Simulation summary

Within r2SCAN+rVV10//rev-vdW-DF2, ligand dissociation Ru(CH3NC(CH3)NCH2)* → Ru* + CH3NC(CH3)NCH2* on the mixed Al/Ru-terminated (110) face of RuAl (remark: the same calculation in rev-vdW-DF2 missed its lab check; the saddle has no imaginary mode on a rigid slab; the slab's lower magnetic state isn't used) is found to have a forward activation barrier from the adsorbed reactant of 0.83 eV.

Within ωB97M-V//ωB97X-D3(BJ), the gas-phase ligand exchange Ru(acac)2(CO)2 + Al(CH3)2Cl → Ru(acac)Cl(CO)2 + Al(acac)(CH3)2 (acac: acetylacetonate) (remark: not checked against measurements) is found to have a ΔH_TS (298 K, singlet, step 2 of 2, vs. separated reactants) of -85.1 kJ mol⁻¹.

Within LAK on r2SCAN geometries, an O atom (bonded to 2 In and 2 Zn; 3.44 Å from the defect) at an O vacancy (charge +2; the missing O was bonded to 1 In and 3 Zn; nearest metals Zn at 1.8 Å, Zn at 2.0 Å, Zn at 2.2 Å, In at 2.4 Å and Ga at 3.5 Å) in amorphous In-Ga-Zn-O (In:Ga:Zn = 1:1:4) (remark: such values missed their lab check; a learned potential made the glass) is found to have a ¹⁷O quadrupole coupling constant (C_Q) of -1.75 MHz.

The reaction O-H* + (O)2GaMe* → (O)3Ga* + CH4 (later ligand exchange; following O-H* + GaMe3 → O-GaMe2* + CH4 and then O-H* + O-GaMe2* → (O)2GaMe* + CH4; the grafted Ga is bonded to three O of the surface) on hydroxylated monoclinic HfO2(001), with 7.6 bridging OH per nm² (1.06 nm² cell) was studied in r2SCAN+rVV10 (remark: may be largely strain), where its post-reaction HOMO level of the slab relative to E_vac (any gaseous by-product removed) equals -6.80 eV, its vacuum-aligned lowest empty level of the slab after reaction and purge of any gaseous product equals -2.60 eV and its change in slab dipole per cell along the outward normal from before to after the step, once any volatile product has left equals -0.23 e Å.

Cl on O's site in amorphous In-Ga oxide (In:Ga = 1:5) (at an O site originally bonded to Ga at 1.83 Å, Ga at 1.95 Å, Ga at 1.95 Å) was studied in HSE (remark: a learned potential made the glass; not checked against measurements; one site in one model; one of its charges may have a lower form; includes a lasting rearrangement of the glass), where its charge-state transition level (+/-) under the CBM equals -0.56 eV.

a vacuum-separated Hf0.5Zr0.5O2 (001) slab containing 6 cation layers and constructed from the monoclinic structure (space group P21/c) (layer-ordered Hf/Zr, (2×1) surface cell, no adsorbates, 2 In on Hf sites with 1 O vacancy per 53 Å² cell, dopants in the first cation layer on the face with the lower pre-doping vacuum level) was studied in r2SCAN+rVV10 (remark: not checked against measurements), where its solution energy per In, taking up bixbyite In2O3 and giving off monoclinic HfO2 equals 0.000 eV per In and its doping-induced change in the work function difference between faces (initially higher vacuum-level face minus initially lower) equals 0.06 eV.

Within r2SCAN+rVV10, I-covered InP(110) at a coverage of 12.2 I atoms/nm², starting from the clean surface (cell area 1.47 nm²) (remark: a lower structure may exist; a rebuilt layer, which a real surface needn't reach) is found to have a ⟨q_Bader⟩ before modification, lifted surface In bonded to 3 added I of 0.87 e, a mean q_Bader(In) after modification, lifted surface In bonded to 3 added I atoms of 1.07 e, a mean bond length before surface treatment for the retained back bonds to phosphorus of a lifted surface indium atom binding 3 added I of 2.509 Å and a d_avg of uncleaved indium–phosphorus back bonds once the surface is modified (lifted surface In carrying 3 added I) of 2.641 Å.

Within PBEsol on r2SCAN geometries, Ti on Hf's site (2.9 Å into the monoclinic HfO2(010) from the electrode's outer plane; nearest its centre are Ti at 0.0 Å, O at 1.9 Å and O at 1.9 Å) in a stack of (010)-oriented monoclinic HfO2 between two (001)-oriented TiN electrodes with O added at an areal density of 7.5 nm⁻² (remark: atoms' shifts narrowly missed their lab check; one small model of the interface) is found to have a defect-induced initial-state O 1s binding-energy shift for one atom 1.9 Å from the defect center (lower-valued of 2 site types at that distance) of 0.11 eV, an initial-state contribution to the defect-induced O 1s binding-energy shift ΔE_B, averaged over 2 atoms 1.9 Å from the defect center (algebraically higher of 2 distinct shifts at that distance) of 0.23 eV, a defect-induced initial-state O 1s binding-energy shift for one atom 2.0 Å from the defect center (lower-valued of 2 site types at that distance) of -0.04 eV, a defect-induced O 1s XPS binding energy shift in the initial-state approximation for the one atom of the higher-valued of 2 types located 2.0 Å from the center of the defect of 0.04 eV, an initial-state contribution to the defect-induced O 1s binding-energy shift of an atom 2.1 Å from the defect's center of 0.18 eV and an initial-state contribution to the defect-induced O 1s binding-energy shift of an atom 2.8 Å from the defect's center of -0.23 eV.

Within r²SCAN, Cl on S's site next to Ti on Mo's site in 2H-MoS2 (P63/mmc) (2H polytype, at the measured lattice, charge -1) is found to have a ⟨q_Bader⟩ over 3 S atoms at 2.5 Å from the defect centre of -0.74 e, a ⟨q_Bader⟩ over 2 Mo atoms at 2.6 Å from the defect centre of 1.21 e, an average Bader charge of 2 S atoms 3.4 Å from the defect center (lower-valued of 2 types at that distance) of -0.72 e, a S Bader charge averaged over 2 atoms of the type with the higher signed value among 2 types 3.4 Å from the defect center of -0.64 e, a ⟨q_Bader⟩ over 2 Mo atoms at 3.4 Å from the defect centre of 1.22 e and a ⟨q_Bader⟩ over 2 Mo atoms at 4.1 Å from the defect centre of 1.22 e.

substitutional N on the O site at the (101)-oriented head-to-tail 90° domain wall of tetragonal PbTiO3 (defect of charge -1 located at (0, 0.5, 0.5) in the paraelectric parent cell, one per 89 Å² of wall area) was studied in PBEsol on r2SCAN+rVV10 geometries (remark: not checked against measurements; the periodic cell distorts the wall's potential step; uncorrected for its images' field, which can attract the wall; a lower bound), where its overall barrier to wall passage through the defect, lower-barrier direction equals 0.149 eV and its overall DW propagation barrier across the defect site (harder direction) equals 0.218 eV.

Within r²SCAN, an In atom (bonded to 6 O at 2.10 to 2.23 Å) in amorphous In-Ga-Zn-O (In:Ga:Zn = 2:1:1) (pristine, quenched model 8) (remark: such values missed their lab check, which had only other elements; a learned potential made the glass) is found to have a ¹¹⁵In NMR quadrupolar coupling parameter C_Q of -91 MHz and an asymmetry parameter η of the electric field gradient tensor of 0.78.

Within optB88-vdW//rev-vdW-DF2, MoOI3(ads) on the mixed Mo–Si termination of tetragonal MoSi2(110) (remark: the same calculation in rev-vdW-DF2 missed its lab check) is found to have an adsorbate binding energy (negative = attractive) of -5.37 eV and a reaction energy to form it from solid molybdenum and gaseous HI, H2O and H2 of -6.44 eV.

An In atom (bonded to 4 O and 1 H; to 5 O without the defect; 1.87 Å from the defect) at interstitial H (charge -1; as H on metal; nearest metals In at 1.8 Å, In at 1.9 Å, In at 2.7 Å, In at 3.0 Å and Zn at 3.2 Å) in amorphous In-Ga-Zn-O (In:Ga:Zn = 3:2:1) was studied in LAK on r2SCAN geometries (remark: such values missed their lab check, which had only other elements; a learned potential made the glass; usually not the lowest form at this charge), where its ¹¹⁵In NMR quadrupolar coupling parameter C_Q equals 299 MHz.

Within r²SCAN, the (H_{i} + P_{Si}) complex in 3C-SiC (No. 216) (3C polytype, charge 0, C3v symmetry, local vibrational mode: the highest of 4 found about its light atoms, 2-fold degenerate) (remark: the defect has a further local mode, which wasn't calculated) is found to have a harmonic vibrational wavenumber of 1456 cm^-1, a harmonic frequency from the reduced set of displacements used to compare functionals of 1459 cm^-1 and a harmonic frequency with the defect's H replaced by D of 1071 cm^-1.

Within r2SCAN+rVV10, a gain peak (mostly the C-H stretch of CH3 bonded to N; the lower in wavenumber of 2 such) in the infrared difference spectrum (after less before, reacting groups only, field normal to the surface, 20 cm-1 line width) of the step SiMe3(NMe2) → SiMe3* + NMe2* on bare (110) surface of InAs (simulation cell of 1.6 nm²) (remark: the product may have lower forms) is found to have an ω_harm of 2896 cm^-1.

S_{O} in ordered Hf0.5Zr0.5O2 (No. 7) (polar orthorhombic phase, Hf and Zr in alternate (001) planes, charge +1, spin 1/2, on the O site with 2 Hf and 1 Zr at a mean 2.11 Å, about C1 symmetry, nucleus: O with 2 Hf at 2.07 to 2.20 Å and 1 Zr at 2.17 Å, 2.6 Å from the atom with the most spin) was studied in HSE (remark: this charge is never the stable one), where its ¹⁷O isotropic hyperfine coupling constant equals -23.5 MHz, its ¹⁷O dipolar hyperfine coupling T (A∥ = a_iso + 2T) equals -16.3 MHz, its ∫(ρ↑ − ρ↓) dV over the atom's Voronoi cell equals 0.097 electrons, its s contribution to the site's PAW-sphere spin magnetisation equals 0.003 electrons and its local p-channel spin population (PAW-sphere projection) equals 0.084 electrons.

the (40-43) twin boundary of WC-structured TaN was studied in r²SCAN (remark: not checked against measurements; a lower structure may exist; the cut leaves faces that lie above the crystal's plain ones), where its work of separation into two free surfaces equals 4.02 J m⁻².

Sc_{Ni} in orthorhombic Ni2Si (No. 62) (most stable of the symmetry-inequivalent sites) was studied in r²SCAN (remark: not checked against measurements), where its defect formation energy of dissolved Sc, chemical potentials fixed by bulk Sc and bulk Ni equals 0.50 eV.

Si migration by the vacancy mechanism in Mo2C (Pbcn) (on Mo's site, paired with a vacancy of Mo, axes a < c < b) was studied in PBEsol on r2SCAN geometries (remark: the same calculation in r2SCAN missed its lab check), where its activation energy of diffusion at a fixed vacancy concentration equals 2.34 eV.

gaseous AuO (name: gold monoxide) was studied in binary-encounter-Bethe (BEB) theory on G0W0 levels//ωB97X-D3(BJ) (remark: not checked against measurements), where its total ionization cross section at an incident electron energy of 10 eV equals 0.00726 Å², its total ionization cross section at an incident electron energy of 12 eV equals 0.315 Å², its total ionization cross section at an incident electron energy of 15 eV equals 1.40 Å², its total ionization cross section at an incident electron energy of 20 eV equals 3.27 Å², its total ionization cross section at an incident electron energy of 30 eV equals 5.66 Å² and its total ionization cross section at an incident electron energy of 50 eV equals 7.67 Å².

Within r2SCAN+rVV10, the reaction Al-N + H2S → Al-SH + H-N of one molecule with one Al-N bond in a-AlN (at one 1.81 Å bond picked for a low transition state and for a low product, with the attacked Al bonded to 4 N, and the leaving N to 4 Al at angles of 86°, 109° and 126° to the bond, at the transition state) (remark: a learned potential made the glass; other bonds change too; the attacked bond doesn't fully break) is found to have an imaginary wavenumber ν̃‡ with the spectator glass atoms fixed of 712 cm^-1, an Al–N distance (attacked atom to leaving atom) of 1.81 Å, an interatomic distance from the attacked Al center to the S of the reacting molecule of 2.46 Å, a separation between the incoming molecule's S and the transferred H of 1.48 Å and a N(leaving)–H(transferred) distance of 1.65 Å.

Ruddlesden-Popper Sr4Ti3O10 with 1 Sr replaced by Ba per 2 formula units (stress-free, space group Amm2, the ideal Ruddlesden-Popper cell's axes a ≤ b, single domain at 0 K and fixed strain) was studied in r2SCAN+rVV10 with PBEsol's Born charges and ε∞ (remark: this method missed its lab check), where its b-axis relative permittivity between −1 and +1 MV/cm equals 161, its P(1 MV/cm) − P(0) along b equals 14.12 μC/cm² and its stored energy density U under an electric field of 1 MV/cm along b equals 5.06 J/cm³.

Within r2SCAN+rVV10, the reaction W-O + HCl → W-Cl + H-O of one molecule with one W-O bond in a-WO3 (at one 1.7 Å bond picked for a low transition state, with the attacked W bonded to 5 O, and the leaving O to 1 W) (remark: a learned potential made the glass; its cells are open ones, with large voids) is found to have a ZPE correction to the energy of the reactant complex (relative to the isolated molecule and pristine glass) of 0.06 eV.

Within binary-encounter-Bethe (BEB) theory on G0W0 levels//ωB97X-D3(BJ), gaseous GeMe(OMe)3 (name: trimethoxy(methyl)germane) (remark: not checked against measurements) is found to have an electron energy at which the ionization cross section peaks of 80 eV.

Within HSE06 ΔSCF on r2SCAN+rVV10 geometries, a Cl atom (bonded to Hf; Cl-Hf 2.30 Å) of intact adsorbed HfCl4 on unpassivated Si(111) surface in the 2×2 adatom–rest-atom structure (at a coverage of 0.65/nm²) (remark: not checked against measurements; the real surface's full reconstruction is left out; partly dissociated, with a bond stretched by over 18%; at best metastable, as a reacted form is lower) is found to have a Cl 2p3/2 BE shift (reference: Cl attached to Hf in HfCl4 vapor) of -2.03 eV.

an extra O atom in amorphous Ta50C25N25 (in one cell, at the highest saddle of the easiest endless path, with nearby atoms Ta 1.92, Ta 2.01, Ta 2.09 Å away, without zero-point energy) was studied in RPBE on rescaled r2SCAN geometries (remark: not checked against measurements; a saddle's energy may be too low, if the glass itself settled; a most stable site has a host atom moved to another place, and a lower one may have been missed; for H in metallic glasses such barriers are mostly above the measured ones; a learned potential made the glass), where its activation energy for diffusion equals 2.80 eV.

cleavage of SiH2Cl2* into SiH2Cl* and Cl* on CsCl-structured RuSi(110) with Ru/Si termination and 12.3 preadsorbed O per nm² (A = 0.97 nm²) was studied in optB88-vdW//rev-vdW-DF2 (remark: the same calculation in rev-vdW-DF2 missed its lab check on clean surfaces' barriers; the layer has a lower arrangement that the search missed; the surface itself rearranges; the layer rearranges into a higher form than its reference, and a lower one may exist; the search may have missed a lower arrangement of the layer; may include a further rebuilding of the surface; only an estimate, as no saddle converged), where its transition-state energy referenced to the vapor-phase reactant equals 1.68 eV.

near-surface diffusion of O away from the bulk in Ni/Si-terminated NiSi(010) (lattice setting b < a < c, 1.7 × 10¹⁴ O atoms/cm², initial state the most stable site at depth ≤ 2.15 Å, final state the most stable surface site) was studied in RPBE on rescaled rev-vdW-DF2 geometries (remark: not checked against measurements; a whole plane shifted sideways, so it may depend on the slab's size; a lower route may have been missed), where its effective barrier for the overall process, ZPE not included equals 0.57 eV.

the 16-formula-unit cell of α-PbO2-phase TiO2 containing 1 La and 1 P in place of Ti atoms (most favorable arrangement found, P1 symmetry, no external stress) was studied in HSE06 on r2SCAN+rVV10 geometries (remark: not checked against measurements; the α-PbO2-type cell is partly reconstructed; the α-PbO2-type cell's phonons weren't tested), where its calculated band-gap energy equals 4.2 eV.

One Cl atom captured by the Si monovacancy in cubic Ni3Si (No. 221) (Cl neighboring 12 Ni, incl. Si vacancy formation, μ_Cl from Cl2(g), μ_Si from pure Si) was studied in r²SCAN (remark: not checked against measurements), where its solution energy E_sol excluding zero-point energy equals 4.54 eV and its ZPE-corrected solution energy equals 4.55 eV.

Fe on Ga's site next to S on O's site in beta-Ga2O3 (C2/m) (in its lowest form at each charge) was studied in DD-r2SCAN (remark: the supercell may bias an open shell's anisotropy; not checked against measurements), where its lowest eigenvalue of the elastic dipole tensor in charge state +2, with the Fermi level at the VBM (positive for lattice expansion) equals 5.7 eV, its intermediate principal value of the elastic dipole tensor (positive = expansive) for charge state +2, Fermi level at the VBM equals 18.9 eV and its P_1 in the +2 charge state for E_F = E_v (elastic dipole principal values ordered P_1 ≥ P_2 ≥ P_3, positive for dilatation of the crystal) equals 23.5 eV.

the reaction Ti(CH3)Cp2* → TiCp2* + CH3* on Si-terminated TiSi(210) (axes b < c < a) was studied in harmonic transition-state theory on RPBE//rev-vdW-DF2 (remark: the surface itself rearranges; only an estimate, as no saddle converged), where its decadic logarithm of the forward rate coefficient in s⁻¹ at 200 °C equals 0.5, its decadic logarithm of the forward rate coefficient in s⁻¹ at 300 °C equals 2.7, its decadic logarithm of the forward rate coefficient in s⁻¹ at 400 °C equals 4.2 and its log10 of the reverse reaction rate per site in s⁻¹ at unit coverages and 300 °C equals 6.0.